r²SCAN+rVV10 run on α-cristobalite SiO2(101) with a single-silanol surface concentration of 4.9 × 10¹⁴ cm⁻², reaction O-GeH3* + H2O → O-GeH2(OH)* + H2 (co-reactant's ligand exchange; following O-H* + Ge2H6 → O-GeH3* + GeH4; the grafted Ge is bonded to one O of the surface; GeH3 = germyl), 1.63 nm² supercell finished: zero-point correction to the barrier height measured from the adsorbed reactants = -0.11 eV, ZPE(TS) − ZPE(separated reactants) = 0.00 eV, zero-point vibrational energy (ZPVE) correction to the adsorption energy prior to reaction = 0.11 eV, zero-point energy correction to the reaction energy (separated reactants to separated products) = -0.10 eV